First-principles data

When tetragonal Sn5Li2 (P4/mbm) is calculated with DFT (r2SCAN), the imaginary dielectric function ε2 (interband only) at 0.5 eV is 112, the imaginary dielectric function ε2 (interband only) at 0.75 eV is 88, the imaginary dielectric function ε2 (interband only) at 1 eV is 53, the imaginary dielectric function ε2 (interband only) at 1.25 eV is 36, the imaginary dielectric function ε2 (interband only) at 1.5 eV is 26 and the imaginary dielectric function ε2 (interband only) at 2 eV is 15.
We ran DFT (r2SCAN) on hexagonal Zn2Ag3Ca (P63/mmc) and found that its imaginary dielectric function ε2 (interband only) at 0.5 eV is 68, its imaginary dielectric function ε2 (interband only) at 0.75 eV is 34, its imaginary dielectric function ε2 (interband only) at 1 eV is 27, its imaginary dielectric function ε2 (interband only) at 1.25 eV is 21, its imaginary dielectric function ε2 (interband only) at 1.5 eV is 13 and its imaginary dielectric function ε2 (interband only) at 2 eV is 10.
We ran DFT (r2SCAN) on tetragonal CuNi3 (I4/mmm) and found that its imaginary dielectric function ε2 (interband only) at 0.5 eV is 103, its imaginary dielectric function ε2 (interband only) at 0.75 eV is 52, its imaginary dielectric function ε2 (interband only) at 1 eV is 34, its imaginary dielectric function ε2 (interband only) at 1.25 eV is 29, its imaginary dielectric function ε2 (interband only) at 1.5 eV is 24 and its imaginary dielectric function ε2 (interband only) at 2 eV is 17.
We ran DFT (r2SCAN) on monoclinic Zn2Au5Pd4 (P2/m) and found that its imaginary dielectric function ε2 (interband only) at 0.5 eV is 51, its imaginary dielectric function ε2 (interband only) at 0.75 eV is 27, its imaginary dielectric function ε2 (interband only) at 1 eV is 19, its imaginary dielectric function ε2 (interband only) at 1.25 eV is 18, its imaginary dielectric function ε2 (interband only) at 1.5 eV is 16 and its imaginary dielectric function ε2 (interband only) at 2 eV is 16.
We ran DFT (r2SCAN) on tetragonal AlZn2Ag9 (P4/mmm) and found that its imaginary dielectric function ε2 (interband only) at 3 eV is 4.1 and its imaginary dielectric function ε2 (interband only) at 5 eV is 3.8.
We ran DFT (r2SCAN) on tetragonal GaIr4Sc2Si3 (P-4m2) and found that its imaginary dielectric function ε2 (interband only) at 0.5 eV is 52, its imaginary dielectric function ε2 (interband only) at 0.75 eV is 36, its imaginary dielectric function ε2 (interband only) at 1 eV is 33, its imaginary dielectric function ε2 (interband only) at 1.25 eV is 23, its imaginary dielectric function ε2 (interband only) at 1.5 eV is 23 and its imaginary dielectric function ε2 (interband only) at 2 eV is 15.
We ran DFT (r2SCAN) on tetragonal In4Zr3Sc (P4/mmm) and found that its imaginary dielectric function ε2 (interband only) at 3 eV is 16 and its imaginary dielectric function ε2 (interband only) at 5 eV is 12.
We ran DFT (r2SCAN) on cubic Rh3CaC (Pm-3m) and found that its imaginary dielectric function ε2 (interband only) at 3 eV is 14 and its imaginary dielectric function ε2 (interband only) at 5 eV is 5.8.
When rhombohedral AlZn2Au4Y (R-3m) is calculated with DFT (r2SCAN), the imaginary dielectric function ε2 (interband only) at 3 eV is 11 and the imaginary dielectric function ε2 (interband only) at 5 eV is 5.9.
We ran DFT (r2SCAN) on La3Zn3Al2 (Cmcm) and found that its imaginary dielectric function ε2 (interband only) at 0.5 eV is 65, its imaginary dielectric function ε2 (interband only) at 0.75 eV is 50, its imaginary dielectric function ε2 (interband only) at 1 eV is 40, its imaginary dielectric function ε2 (interband only) at 1.25 eV is 32, its imaginary dielectric function ε2 (interband only) at 1.5 eV is 28 and its imaginary dielectric function ε2 (interband only) at 2 eV is 25.
When tetragonal AlZrIr2 (P4/mmm) is calculated with DFT (r2SCAN), the imaginary dielectric function ε2 (interband only) at 3 eV is 17 and the imaginary dielectric function ε2 (interband only) at 5 eV is 13.
We ran DFT (r2SCAN) on tetragonal Al3Pd4Mg (P4/mmm) and found that its imaginary dielectric function ε2 (interband only) at 0.5 eV is 29, its imaginary dielectric function ε2 (interband only) at 0.75 eV is 8.3, its imaginary dielectric function ε2 (interband only) at 1 eV is 3.5, its imaginary dielectric function ε2 (interband only) at 1.25 eV is 1.7, its imaginary dielectric function ε2 (interband only) at 1.5 eV is 1.1 and its imaginary dielectric function ε2 (interband only) at 2 eV is 1.4.
We ran r2SCAN+rVV10 on cubic BiSr4Te3 (Pm-3m) and found that its imaginary dielectric function ε2 (interband only) at 0.5 eV is 18, its imaginary dielectric function ε2 (interband only) at 0.75 eV is 1.8, its imaginary dielectric function ε2 (interband only) at 1 eV is 1.5, its imaginary dielectric function ε2 (interband only) at 1.25 eV is 0.56, its imaginary dielectric function ε2 (interband only) at 1.5 eV is 1.7 and its imaginary dielectric function ε2 (interband only) at 2 eV is 0.43.
When tetragonal Ag4Pd5Mg (P4/mmm) is calculated with DFT (r2SCAN), the imaginary dielectric function ε2 (interband only) at 0.5 eV is 8.9, the imaginary dielectric function ε2 (interband only) at 0.75 eV is 16, the imaginary dielectric function ε2 (interband only) at 1 eV is 24, the imaginary dielectric function ε2 (interband only) at 1.25 eV is 25, the imaginary dielectric function ε2 (interband only) at 1.5 eV is 23 and the imaginary dielectric function ε2 (interband only) at 2 eV is 16.
We ran r2SCAN+rVV10 on monoclinic La4AsPTe2 (P2/m) and found that its imaginary dielectric function ε2 (interband only) at 3 eV is 5.6 and its imaginary dielectric function ε2 (interband only) at 5 eV is 8.7.
When rhombohedral Cu6PtPdBa2 (R-3m) is calculated with DFT (r2SCAN), the imaginary dielectric function ε2 (interband only) at 0.5 eV is 31, the imaginary dielectric function ε2 (interband only) at 0.75 eV is 29, the imaginary dielectric function ε2 (interband only) at 1 eV is 34, the imaginary dielectric function ε2 (interband only) at 1.25 eV is 35, the imaginary dielectric function ε2 (interband only) at 1.5 eV is 26 and the imaginary dielectric function ε2 (interband only) at 2 eV is 18.